Simulation summary

[r²SCAN] alpha-AlF3 [R-3c], Mo on Al's site: Bader charge of the Mo atom (defect charge -2) = 0.99 e